Ne + Pt system (two neutral atoms in free space), lowest state found, head-on (180° c.m. scattering), c.m. energies / scalar-relativistic r2SCAN (remark: not checked against measurements) / distance of closest approach (at 300 eV) 0.740 Å / distance of closest approach (at 1000 eV) 0.524 Å / distance of closest approach (at 3000 eV) 0.3585 Å
CH3CH2OH adsorbed on Ru(0001) precovered with 1.3 PhEt per nm², 1.59 nm² cell, PhEt: ethylbenzene / rev-vdW-DF2 (remark: this method missed its lab check on clean surfaces) / adsorption energy (negative if bound) -0.71 eV